r2SCAN+U, scaled to measurement predicts that In2GaAlO6 (space group Pm) has a r2SCAN+U ²E → ⁴A₂ transition energy of Mn⁴⁺ of 1.93 eV.